Simulation summary

Q: What does DFT-LDA give for an ultrathin sheet of InGaSSe (remark: doubtful)?
A: The VBM depth below vacuum is 6.31 eV.

Task: estimate the WC result for Ti2MoN3 (space group P-3m1) (at p = 1.5 GPa).
Answer: density of states within about 0.2 eV of the Fermi energy 0.510 states/eV per atom